Simulation summary

Formula  Space group  Method  Remark  Result
hexagonal TaS2(0001) on top of monoclinic NbSb2(001), fit 4  -  r2SCAN+rVV10  -  work of separation 1.83 J/m²; shortest distance across 2.41 Å; contact potential 2.33 eV
V5B6  Cmmm  r²SCAN  -  net magnetic moment 0.00 μB/atom
cubic RbF(100)/orthorhombic CsO(011) heterojunction  -  r2SCAN+rVV10 with HSE06 band edges  -  valence offset (film less substrate) -4.62 eV; conduction offset (film less substrate) -0.110 eV
cubic NaF(100)/cubic K2PtCl6(100) heterojunction, fit 2  -  r2SCAN+rVV10 with HSE06 band edges  -  valence offset (film less substrate) -2.38 eV; conduction offset (film less substrate) 3.54 eV
K0.5Ag0.5NbO3/Ca0.5Pb0.5SnO3, (001) orientation, at the in-plane lattice constant of SrTiO3  -  a dielectric-dependent hybrid with spin–orbit coupling  -  hole barrier from the first layer into the second -0.411 eV; calculated first layer's gap 2.59 eV; calculated second layer's gap 3.51 eV
HfO2(001) (Pbca)/rhombohedral Al2O3(01-12) heterojunction  -  r2SCAN+rVV10 with HSE06 band edges  -  valence offset (film less substrate) 0.210 eV; conduction offset (film less substrate) -1.98 eV
cubic Fe(100) on a cubic MgS(100) substrate  -  r2SCAN+rVV10 with HSE06 band edges  this method failed a lab check: a barrier's change between two metals on one substrate  electron barrier 0.715 eV; hole barrier 3.12 eV
Fm-3m Pt(100) on Pnma CsPbBr3(010), fit 2  -  r2SCAN+rVV10 with HSE06 band edges  this method failed a lab check: a barrier's change between two metals on one substrate  hole barrier 0.398 eV